DFT results

monoclinic HfO2(-111) hydroxylated to 2.3 bridged and 2.3 terminal OH groups/nm², Cl atom (bonded to P, and to Hf of the surface; one of 2 alike) of intact adsorbed PCl3, at a coverage of 0.76/nm² by r2SCAN ΔSCF on r2SCAN+rVV10 geometries (remark: its lab check passed, but had no case like this; at best metastable, as a reacted form is lower) => core-level Cl 2p3/2 binding energy (from the vacuum level of the adsorbate-free surface, calibrated to one measured line) 205.53 eV